Calculated properties

ωB97M-V//ωB97X-D3(BJ) gives gaseous Ti(allyl)Cl3 (name: (allyl)trichlorotitanium) a Ti 3d component of the MO hosting the attached electron after geometry relaxation of the anion of 74 %, a Cl 3p component of the MO hosting the attached electron after geometry relaxation of the anion of 12 %, a C 2p component of the MO hosting the attached electron after geometry relaxation of the anion of 5 %, an excess-electron MO fraction outside the free atoms' occupied AO shells (optimized anion) of 7 % and a root-mean-square radius of the excess electron's orbital at the optimized anion geometry of 1.4 Å.
ωB97M-V//ωB97X-D3(BJ) predicts that gaseous Ti(CF3)(OMe)3 (name: trimethoxo(trifluoromethyl)titanium) has a Ti 3d component of the MO hosting the attached electron after geometry relaxation of the anion of 83 %, an O 2p component of the MO hosting the attached electron after geometry relaxation of the anion of 6 %, an excess-electron MO fraction outside the free atoms' occupied AO shells (optimized anion) of 8 % and a root-mean-square radius of the excess electron's orbital at the optimized anion geometry of 1.2 Å.
ωB97M-V//ωB97X-D3(BJ) gives gaseous TiOF2 (name: difluorooxotitanium) a Ti 3d component of the MO hosting the attached electron after geometry relaxation of the anion of 69 %, a Ti 4s component of the MO hosting the attached electron after geometry relaxation of the anion of 25 % and a root-mean-square radius of the excess electron's orbital at the optimized anion geometry of 1.4 Å.
ωB97M-V//ωB97X-D3(BJ) predicts that gaseous TiF2Cl2 (name: dichlorodifluorotitanium) has a Ti 3d component of the MO hosting the attached electron after geometry relaxation of the anion of 72 %, a Cl 3p component of the MO hosting the attached electron after geometry relaxation of the anion of 14 %, a F 2p component of the MO hosting the attached electron after geometry relaxation of the anion of 4 %, an excess-electron MO fraction outside the free atoms' occupied AO shells (optimized anion) of 10 % and a root-mean-square radius of the excess electron's orbital at the optimized anion geometry of 1.3 Å.
ωB97M-V//ωB97X-D3(BJ) predicts that gaseous TiF4(SMe2) (name: (dimethyl sulfide)tetrafluorotitanium) has a Ti 3d component of the MO hosting the attached electron after geometry relaxation of the anion of 76 %, a F 2p component of the MO hosting the attached electron after geometry relaxation of the anion of 13 %, an excess-electron MO fraction outside the free atoms' occupied AO shells (optimized anion) of 10 % and a root-mean-square radius of the excess electron's orbital at the optimized anion geometry of 1.1 Å.
ωB97M-V//ωB97X-D3(BJ) predicts that gaseous TiOI2 (name: diiodooxotitanium) has a Ti 3d component of the MO hosting the attached electron after geometry relaxation of the anion of 82 %, a Ti 4s component of the MO hosting the attached electron after geometry relaxation of the anion of 10 % and a root-mean-square radius of the excess electron's orbital at the optimized anion geometry of 1.3 Å.
ωB97M-V//ωB97X-D3(BJ) gives gaseous TiF2(OH)2 (name: difluorodihydroxotitanium) a Ti 3d component of the MO hosting the attached electron after geometry relaxation of the anion of 75 %, a F 2p component of the MO hosting the attached electron after geometry relaxation of the anion of 6 %, an excess-electron MO fraction outside the free atoms' occupied AO shells (optimized anion) of 10 % and a root-mean-square radius of the excess electron's orbital at the optimized anion geometry of 1.1 Å.
ωB97M-V//ωB97X-D3(BJ) predicts that gaseous TiCl4 (name: titanium tetrachloride) has a Ti 3d component of the MO hosting the attached electron after geometry relaxation of the anion of 72 %, a Cl 3p component of the MO hosting the attached electron after geometry relaxation of the anion of 19 %, an excess-electron MO fraction outside the free atoms' occupied AO shells (optimized anion) of 9 % and a root-mean-square radius of the excess electron's orbital at the optimized anion geometry of 1.3 Å.
ωB97M-V//ωB97X-D3(BJ) gives gaseous Ti(NMe2)(OH)2 (name: (dimethylamido)dihydroxotitanium) (remark: a ground state's spin is unsure) a Ti 3d component of the MO hosting the attached electron after geometry relaxation of the anion of 62 %, a Ti 4s component of the MO hosting the attached electron after geometry relaxation of the anion of 28 %, an excess-electron MO fraction outside the free atoms' occupied AO shells (optimized anion) of 5 % and a root-mean-square radius of the excess electron's orbital at the optimized anion geometry of 1.9 Å.